Simulation summary

Within DFT-HSE06, NiIr$_3$Co in Cm (remark: doubtful) is found to have an energy relative to the composition-weighted average of Ir$_4$Ni and Co$_4$Ni in their I4/m forms of -65.20 meV atom⁻¹.
Within DFT-PBEsol, Rb2GeSeTe in P21/m is found to have a m$_e$* of 0.31 m0.
Within DFT-HSE06, AlIn$_2$P$_2$As in P3m1 (+0.5% equibiaxial strain in (0001)) is found to have a computed lowest direct band-gap energy E$_{dir}$ of 1.786 eV.
Within MACE-MPA-0 (machine-learned potential), Al$_2$InScN$_4$ in C2/m (+1% equibiaxial strain in (001)) is found to have a strain energy of 2.430 meV atom⁻¹ and a mean biaxial stress (tension positive) of 3.698 GPa.